Within DD-PBE0 on HSE06 geometries, the complex formed by a manganese-for-gallium substitution and a magnesium-for-gallium substitution in GaN (charge +1, spin 1, about Cs symmetry, nucleus: Ga with 4 N at 1.92 to 2.03 Å, 3.2 Å from the atom with the most spin, mean of 2 alike) is found to have a ⁶⁹Ga quadrupolar coupling constant C_Q of 24.8 MHz and a site spin magnetisation (Voronoi-cell integration) of 0.008 electrons.
Mo on Ga's site in beta-Ga2O3 (space group C2/m) (charge 0, spin 3/2, on the Ga site with 6 O at a mean 2.00 Å, about Cs symmetry, nucleus: Ga with 4 O at 1.83 to 1.87 Å, 3.43 Å from the atom with the most spin, mean of 2 alike) was studied in r2SCAN on HSE06 geometries, where its ⁶⁹Ga quadrupolar coupling constant C_Q equals 14.8 MHz and its site spin magnetisation (Voronoi-cell integration) equals 0.004 electrons.